scission of IrI* into Ir* and I* on an IrAl(110) surface exposing both Al and Ir
functional: rev-vdW-DF2
d_TS(Ir-I), breaking bond: 3.92 Å
magnitude of the imaginary frequency at the transition state in the rigid-slab approximation: 12 1/cm
Bader charge on the adsorbate in the transition state (net): -1.43 e
ZPE(TS) − ZPE(reactant state): -0.01 eV